Computed values

orthorhombic V3PtB4 (Pmmm), under biaxial strain of +3% in the (001) plane
functional: r2SCAN
density of states within about 0.2 eV of the Fermi level: 0.693 states/eV per atom
energy relative to the unstrained cell: 21.25 meV/atom
mean in-plane stress, positive in tension: 12.33 GPa

monoclinic Rh2Co2PtAl5 (C2/m)
functional: PBEsol
density: 8.541 g/cm³
mean distance to the nearest neighbour: 2.506 Å
lattice constant a: 13.02 Å
lattice constant b: 4.050 Å
lattice constant c: 5.113 Å
β of the conventional cell: 109.4 °

Ag2InGa4 (C2/m)
functional: PBEsol
volume: 19 Å³ per atom

tetragonal CH4N2Se (P4/nmm)
functional: SevenNet-0+D3(BJ) (machine-learned potential)
remark: doubtful: it relaxed to a cell whose proportions differ from the given one's by over 8%
bulk modulus: 23 GPa

hexagonal ScCdGa (P-6m2)
functional: OFR2
volume: 19 Å³ per atom

MoPt5Cu4 (P4/mmm), +2% biaxial strain in the (001) plane
functional: SOGGA
density of states within about 0.2 eV of the Fermi level: 0.815 states/eV per atom

trigonal Mg5ZnSe3Te3 (P3m1), under biaxial strain of -0.75% in the (11-20) plane
functional: HSE06
volume: 29 Å³ per atom

scheelite LiLuF4, C2/c starting geometry
functional: PBEsol
volume: 11 Å³ per atom